First-principles data

When N_O-H complex near the a-Al2O3/a-InGaZnO4 interface (2.5 Å into the amorphous InGaZnO4 from interface 1) is calculated with r2SCAN (remark: one site in one model; includes a wider rearrangement of the stack; its depth differs with its charge; not checked against measurements), the passivation reaction energy (negative if exothermic) exchanging atoms with H2 molecules (Fermi level at mid-gap of amorphous InGaZnO4) is -1.74 eV.